DFT results

Q: What does r2SCAN+rVV10 give for AlN in the flat-layer P6_3/mmc-type hexagonal structure (planarity imposed), with Zn on 16.7% and Ti on 16.7% of cation sites (epitaxially strained to the (0001) plane of the wurtzite phase at 0% biaxial strain, single Al32Zn8Ti8N48 SQS)?
A: The volume per cation is 19.55 Å^3, the axial ratio c/a is 1.426 and the σ_∥ (mean in-plane stress, tensile positive) is -28.7 GPa.

Task: estimate the r2SCAN result for Al on Ga's site with added H near the interface of amorphous SiO2 on β-Ga2O3(-201) (2.5 Å deep, β-Ga2O3 side of interface 1) (remark: one site in one model; includes a wider rearrangement of the stack; not checked against measurements).
Answer: binding energy (positive if bound) relative to interstitial H 5.2 Å into the β-Ga2O3 (Fermi level at the VBM of β-Ga2O3) -0.25 eV